compound	space group	case	theory	remark	smallest bond length r(C–N) at the defect centre [Å]
β-N4Si3	P63/m	C-Mg pair (C_{Si}–Mg_{Si}), q = -2, point group C1	PBEsol at r2SCAN's lattice	further local modes may be missing	1.325